Simulation summary

Tl2HgGeTe4 in I-42m, (100) surface, 8.3 Å film by N12 (remark: doubtful: it includes the strain energy of another functional's geometry) → surface energy 0.09 J/m2
Ge₂SiC in R3m, Ga incorporated on the Si sublattice (next to 3 C and 1 Si), 12.5% Ga by r2SCAN meta-GGA → a-axis length 3.557 angstrom, c-axis lattice parameter 36.58 angstrom, average of the 4 shortest interatomic distances from the doping site 2.275 angstrom, lattice volume change on a per-atom basis 0.107 %
K₅H₄F(100) in Immm, 3.9 Å film by r2SCAN+rVV10 → electron affinity χ 0.57 eV
B2 PdAl in Pm-3m, Bi substituting for Al, 1 in 16 by DFT (PBEsol) → near-Fermi-level density of states (DOS, window half-width ≈ 0.4 eV) 0.325 states/eV per atom
Ga₆P₃As₂Sb in Pm, neutral P monovacancy (site 2 of 3), 24-atom cell, from the pure elements by HSE06 hybrid DFT (remark: doubtful: it includes the strain energy of another functional's geometry) → ΔEf 3.28 eV
HfCrS2Te2 in P2/m, sheet, 1 layer by DFT-LDA → near-Fermi-level density of states (DOS, window half-width ≈ 0.2 eV) 0.406 states/eV per atom, DOS spin polarization near EF 53.60 %, maximum spin magnetic moment on a single atom 2.376 μ_B
BaCu2InS4 in I-42m, neutral In-on-Ba antisite, 32-atom cell by EV93 (remark: doubtful: the average over energy may be far from the value at the Fermi level itself, and can even change the other way) → near-Fermi-level density of states (DOS, window half-width ≈ 0.4 eV) 0.356 states/eV per atom
K2NiF4-type Ca₂SiO₄ in I4/mmm, Sn incorporated on the Si sublattice, 1 in 9 by r2SCAN+D3(BJ) → energy of substitution 4.86 eV
In₃Ga₃P₂SbAs₃ in P1 by DFT (PBEsol) → mean atomic volume 25.4 Å³/atom
SiO₂ in P1, Nb incorporated on the Si sublattice (site 2 of 4), 25% Nb by DFT (PBEsol) → total spin magnetic moment of the cell 1 μ_B
Hf₆HgPb₂ in P6̄2m by DFT (PBEsol) → mean atomic volume 21.9 Å³/atom
NaHgSe in C2/m, (010) surface, 13.4 Å film by HSE06 hybrid DFT → calculated direct gap Eg,dir 2.491 eV